Computed values

crystal & case & functional & remark & apparent activation barrier, referenced to the gas-phase reactant [eV] \\
\hline
dissociation of adsorbed HI into adsorbed H and I on Ir(111) with 2.9 preadsorbed PF$_3$ per nm² & 1.03 nm² of surface per periodic cell & rev-vdW-DF2 & this method missed its lab check on clean surfaces' barriers; any barrier to entering the layer is left out; the saddle is mainly another motion than the bond's breaking & -0.67 \\